## 3R-MoSSe in R3m, sheet, 1 layer
DFT (LDA) results
remark: doubtful
EA: 4.46 eV

## ordered W0.8Mo0.2N in Amm2, orthorhombic
DFT (r2SCAN) results
electronic density of states near the Fermi level (within about 0.4 eV): 0.506 states/eV per atom

## Mo3WS4Se4 in R3m, sheet, 1 layer
vdW-DF results
remark: doubtful
valence band maximum below the vacuum level: 5.33 eV

## fluorite-type CoSi2 in Fm-3m, (110) surface, 11.3 Å film
DFT-PBEsol results
surface formation energy: 1.97 J/m²